| crystal | space group | method | calculated density [g/cm³] | cohesive energy [eV atom⁻¹] | electronic density of states at the Fermi level N(EF) [per eV per atom] | experiment |
|---|---|---|---|---|---|---|
| ThTe | I41md, #109 | r2SCAN | 9.27 | 5.31 | 0.273 | ThTe (CsCl type, Pm-3m): density 10.65 g/cm³ (X-ray density) |
| Nb2Pt3Sn2Sb | Imm2, #44 | r2SCAN | 10.42 | 5.39 | 0.53 | - |